DFT results

compound; space group; case; theory; remark; result
V10Co; C2/m; (110) surface, 7.7 Å film; OFR2; -; DOS within ~0.2 eV of EF 1.246 states/eV per atom
rhombohedral magnesium titanium carbide MgTi₂C; No. 166; (11-20)-oriented surface, 6.1 Å thick film; r2SCAN meta-GGA; -; DOS within ~0.2 eV of EF 0.952 states/eV per atom
hexagonal Y-Ni-In compound Y₃NiIn₅; No. 189; (10-10)-oriented surface, 12.8 Å thick film; HSEsol; -; DOS within ~0.2 eV of EF 0.390 states/eV per atom
tetragonal niobium aluminum carbide NbAlC; No. 129; (110)-oriented surface, 6.6 Å thick film; DFT (PBEsol); -; DOS within ~0.2 eV of EF 0.470 states/eV per atom
orthorhombic Mg-La-Ir-Rh compound Mg₄La₂IrRh; No. 38; -; DFT (PBEsol); -; "DOS within ~0.2 eV of EF 0.667 states/eV per atom; G_VRH 25.46 GPa; E_Hill 67.35 GPa; Poisson's ratio from the Hill-averaged bulk and shear moduli 0.323; speed of sound (longitudinal, polycrystalline) 3.951 km s⁻¹; S-wave velocity of the polycrystalline material 2.022 km s⁻¹"
tetragonal Ta-Nb-Sn compound TaNbSn; No. 107; (100)-oriented surface, 3.5 Å thick film; DFT (PBEsol); doubtful; DOS within ~0.2 eV of EF 0.883 states/eV per atom
orthorhombic Ti-Co-Ga compound TiCoGa₂; No. 63; (001)-oriented surface, 9.2 Å thick film; DFT (PBEsol); -; DOS within ~0.2 eV of EF 0.479 states/eV per atom
monoclinic molybdenum rhenium selenide Mo₂ReSe₆; No. 8; -; r2SCAN+D3(BJ); -; DOS within ~0.2 eV of EF 0.430 states/eV per atom
monoclinic Ru-Pt compound Ru₆Pt; No. 12; (100)-oriented surface, 8.8 Å thick film; HSE06 hybrid DFT; -; DOS within ~0.2 eV of EF 0.898 states/eV per atom
tetragonal dysprosium copper arsenide DyCuAs₂; No. 129; (100)-oriented surface, 3.9 Å thick film; BEEF-vdW; doubtful; DOS within ~0.2 eV of EF 1.344 states/eV per atom
Ba4AuAg2; C2/m; (110) surface, 13.8 Å film; DFT (PBEsol); -; DOS within ~0.2 eV of EF 0.810 states/eV per atom
tetragonal Ti-Ta-Ni-Al compound Ti₂TaNi₂Al₅; No. 127; (100)-oriented surface, 12.9 Å thick film; HSE06 hybrid DFT; -; DOS within ~0.2 eV of EF 0.323 states/eV per atom
tetragonal samarium cobalt antimonide SmCoSb₂; No. 129; (100)-oriented surface, 4.3 Å thick film; vdW-DF2; -; "DOS within ~0.2 eV of EF 2.220 states/eV per atom; spin polarisation in the vicinity of the Fermi level 76.10 %; maximum local spin moment 5.398 μ_B"
Zr-Ru-In compound ZrRuIn; -; film with its surfaces parallel to the (010) planes, ~12 Å thick ({001} of the parent tetragonal lattice); HSE06 hybrid DFT; -; DOS within ~0.2 eV of EF 0.653 states/eV per atom
tetragonal Sc₅SiS₄; No. 87; (110)-oriented surface, 17.5 Å thick film; DFT (PBEsol); -; DOS within ~0.2 eV of EF 0.431 states/eV per atom
PdZn5; Cmmm; -; r2SCAN+SOC; -; DOS within ~0.2 eV of EF 0.233 states/eV per atom